Within GGA-PBEsol, ZnAlPSe (R3m) (+2.4% (0001) biaxial strain) (remark: without LO-TO splitting) is found to have an ω_max(Γ) of 410 cm⁻¹.
CoB (Pnma) (+1.5% shear strain between [001] and [010]) was studied in HISS, where its min. optical phonon freq. at Γ (imag. as negative) equals 194.6 cm⁻¹.
CaMnCr4Se8 (F-43m) (+1% axial strain along [111] at fixed cross-section) was studied in GGA-PBEsol, where its min. optical phonon freq. at Γ (imag. as negative) equals 73.92 cm⁻¹.
Within HSE, Ti (P6/mmm) (+2.4% uniaxial strain along [1-100]) (remark: without LO-TO splitting) is found to have an ω_max(Γ) of 249 cm⁻¹.